First-principles data

Calculations on a Ga atom (bonded to 5 O; to 4 O without the defect; 2.45 Å from the defect) at interstitial H (charge -1; as a hydroxyl; nearest metals Ga at 2.4 Å, Ga at 2.6 Å, Zn at 2.9 Å, In at 2.9 Å and Zn at 3.0 Å) in amorphous InGaZnO4 with LAK on r2SCAN geometries (remark: such values missed their lab check; a learned potential made the glass; it may ionize in a larger cell; metals trap two of the electrons, and in HSE06 such forms are almost never as stable as charge +1; includes a lasting rearrangement of the glass) yield a NQCC C_Q for Ga-71 of -20.6 MHz.